tetragonal B2FeNi [#119], -3.6% biaxial strain in the (001) plane, other dimensions held / PET-OMat-S (machine-learned potential) / strain energy 40.27 meV atom⁻¹ / mean in-plane normal stress in the tension-positive convention -24.99 GPa